DFT results

r2SCAN+rVV10 run on CmAt2 (No. 160) finished: ΔE_f = -1.16 eV per atom